Calculations on Hf4CS5 (space group C2/m) with r2SCAN yield an interband ε2 (3 eV) of 9.3 and an interband ε2 (5 eV) of 5.4.
With r2SCAN, we obtain for Y$_{3}$La$_{4}$CaS$_{8}$ (space group R$\bar{3}$m) a colour CIELAB (L*) of 67, a colour CIELAB (a*) of 12, a colour CIELAB (b*) of 25 and a colour CIELAB (C*) of 28.
Calculations on Ga$_{2}$InLa$_{4}$ (space group R$\bar{3}$m) with r2SCAN yield a resistivity times mean free path along worst axis of 24.0 ×10⁻¹⁶ Ω m².
With r2SCAN, we obtain for ZnIrHf (space group Cmcm) a mean interband ε2 from 800 to 2500 nm of 21.
Calculations on AgBaS$_{5}$ (space group C2/c) with r2SCAN+rVV10 yield a wavelength (dip in reflectance) of 680 nm and a reflectance (dip in reflectance) of 13 %.
With r2SCAN, we obtain for Rh$_{2}$Mo (space group Pnma) a resistivity times mean free path along worst axis of 16.2 ×10⁻¹⁶ Ω m².
Calculations on PrHoH2Br4 (space group P-6m2) with r2SCAN+rVV10 yield an electron density of states mass of 6.9 m_e, an effective density of conduction states at 300 K of 4.6e+20 per cm³, a distance to the next conduction band of 0.00 eV, a hole mass of 3.0 m_e, a hole density of states mass of 3.5 m_e and an effective density of valence states at 300 K of 1.6e+20 per cm³.
Calculations on C19H16N2 (space group P-1) with r2SCAN+rVV10 yield an electron mass (at 3° from a) of 1.2 m_e, an electron mass (at 20° from the normal to the ac plane) of 5.8 m_e and an electron mass (at 20° from c) of 17 m_e.
Calculations on Zn$_{6}$RuLa$_{2}$ (space group C2/m) with r2SCAN yield a width of hyperbolic range of 0.00 eV and a mean interband ε2 from 800 to 2500 nm of 42.
With r2SCAN+rVV10, we obtain for Sr$_{4}$N$_{2}$IBr (space group R$\bar{3}$m) a bulk over shear modulus of 1.62, a longitudinal sound speed of 4.38 km/s, a transverse sound speed of 2.55 km/s, a mean sound speed of 2.83 km/s, a Debye temperature of 286 K and a minimum lattice thermal conductivity of 0.61 W/(m K).
Calculations on Mg3Pt3Al2 (space group P63/mcm) with r2SCAN (remark: metallic, and in good metals electrons carry most of the heat) yield a bulk over shear modulus of 3.64, a longitudinal sound speed of 4.25 km/s, a transverse sound speed of 1.91 km/s, a mean sound speed of 2.15 km/s, a Debye temperature of 251 K and a minimum lattice thermal conductivity of 0.69 W/(m K).
With r2SCAN, we obtain for Ga$_{3}$Au$_{4}$CuY$_{2}$ (space group P$\bar{4}$m2) a colour CIELAB (L*) of 79, a colour CIELAB (a*) of 8, a colour CIELAB (b*) of 16 and a colour CIELAB (C*) of 17.